Task: estimate the HSE06 ΔSCF on r2SCAN geometries result for an Ag atom occupying a Hf lattice site (Ag$_{\mathrm{Hf}}$) in monoclinic ordered Hf$_{0.5}$Zr$_{0.5}$O$_2$ in Pc, No. 7 (polar orthorhombic phase, Hf and Zr in alternate (001) planes, charge -3, atom: Zr with 7 O at 1.99 to 2.35 Å, 3.6 Å from the defect) (remark: such values missed their lab check, which had only other elements).
Answer: Zr 3d BE shift vs. pristine crystal -0.70 eV

Task: estimate the ωB97M-V/SMD//B3LYP-D4 with no outer waters result for the aqueous speciation reaction [Zr(OH)$_4$(H$_2$O)$_2$] + CH$_2$O$_2$ = [Zr(CHO$_2$)(OH)$_3$(H$_2$O)$_2$] + H$_2$O (ligand, in any protonation state: formate) (remark: not checked against measurements, and ωB97M-V/SMD's mean absolute error on binding constants is 8.1 log units).
Answer: log K at 25 °C 5.9 and standard Gibbs free energy of reaction at 25 °C -33.9 kJ mol⁻¹

Q: What does HSE06 on r2SCAN+rVV10 geometries give for anatase TiO2 with 2 La for Ti and 2 interstitial Li in 8 formula units (lowest arrangement found, stress-free) (remark: the same calculation in r2SCAN+rVV10 missed its lab check; the anatase cell is partly reconstructed; these methods wrongly put other TiO2 phases below rutile)?
A: The energy relative to rutile is -189.4 meV per formula unit.

Q: What does DFT (r2SCAN) give for an O atom (of a hydroxyl; neighbours Ga at 1.98 Å (which has 5 O), In at 2.21 Å (5 O), In at 2.54 Å (6 O); H at 0.975 Å; 0.98 Å from the defect) at interstitial H (charge +1; as a hydroxyl; nearest metals Ga at 2.5 Å, In at 2.7 Å, In at 2.8 Å, Ga at 3.1 Å and In at 3.1 Å) in InGaZnO$_4$ (amorphous) (remark: not checked against measurements; a learned potential made the glass; without the cell's charged background, about 0.2 eV higher per unit of positive charge; with the core hole its sign may differ)?
A: The O 1s BE shift (initial state only) vs. mean O BE of the defect-free film is 1.33 eV and the initial-state oxygen 1s core-electron binding energy minus that of the same atom without the defect is 1.60 eV.

Q: What does PBE0-D3(BJ) give for the gas-phase reaction SbMe2Cl → SbMe2 + Cl?
A: The enthalpy of bond dissociation at 298 K is 347.1 kJ mol⁻¹ and the reaction entropy at 298 K and 1 bar is 128 J/(mol K).

Q: What does PBE0-D3(BJ)//ωB97X-D3(BJ) give for gaseous PdO2 (name: palladium dioxide) (remark: not checked against measurements; a ground state's spin is unsure)?
A: The vertical ionization energy is 10.13 eV, the AIE is 10.12 eV, the adiabatic EA is 2.89 eV and the anion vertical detachment energy is 2.90 eV.

Task: estimate the ωB97M-V/C-PCM//B3LYP-D4 result for the aqueous cleavage of the Si-Ge bond of SiH2(GeH3)-GeH3 (a cluster model of SiGe) by HF with acetic acid (3 further explicit waters, etchant at 1 mol/L, its parts already together, associative path) (remark: this method missed its lab check; ωB97M-V's barriers for Ge and SiGe are far above those from measured etch rates).
Answer: maximum Gibbs energy rise from the reactants or any minimum to a later transition state at 25 °C 107.3 kJ mol⁻¹ and base-10 logarithm of the per-bond Eyring rate in s⁻¹ at 25 °C and a pre-associated etchant concentration of 1 mol L⁻¹ -6.0

Q: What does PBEsol on rescaled r2SCAN geometries give for a free-standing 4.95 nm thick (111) film of Al3Sc in Pm-3m (21 atomic layers)?
A: The Fermi-level DOS per atom is 0.330 states/(eV atom).

Task: estimate the HSE06 ΔSCF on r2SCAN+rVV10 geometries result for a surface O atom (bonded to Si, and to B of the adsorbate; 0.4 Å below the adsorbate-free surface's top heavy atom) beside the adsorbed product of the step O-H* + BCl3 → O-BCl2* + HCl on OH-terminated amorphous SiO$_2$ (4.1 OH nm⁻²) (θ = 0.69 nm⁻²) (remark: its lab check passed, but had no case like this; one small patch, and a learned potential made the glass; the surface is metastable, as it has a lower form; the product may have lower forms).
Answer: O 1s core-electron binding energy (CEBE) from the adsorbate-free substrate's vacuum level on a scale anchored to one measured line 538.88 eV and XPS chemical shift of O 1s from the substrate component 0.71 eV

Task: estimate the ωB97M-V//ωB97X-D3(BJ) result for gaseous GaO(OH) (name: hydroxooxogallium).
Answer: O 2p weight in the hole orbital created by vertical ionization 90 %, Ga 4p weight in the hole orbital created by vertical ionization 8 % and root-mean-square radius of the orbital emptied on vertical ionisation 1.1 Å

Q: What does PBE0-D3(BJ)//ωB97X-D3(BJ) give for the gas-phase ion-pair dissociation e⁻ + MgHCl → MgCl⁺ + H⁻ + e⁻ (remark: not checked against measurements)?
A: The thermochemical threshold E$_{th}$(0 K) is 10.00 eV.

Q: What does r2SCAN+rVV10//rev-vdW-DF2 give for orthorhombic HfSi(001) in Pnma, No. 62 (outer planes as cut: Si/Hf/Hf/Si at depths of 0.0/0.1/1.4/1.5 Å, axes: 6.9 × 3.8 × 5.2 Å) (remark: not checked against measurements)?
A: The work function is 4.1 eV.